Calculated properties

diffusion of the Ge interstitial or interstitialcy along the Σ5 (210)[001] symmetric tilt grain boundary in diamond-cubic Si, Q = 0; HSE06 (remark: not checked against measurements); change in defect formation energy on segregation from bulk Si (negative values favour segregation): -1.46 eV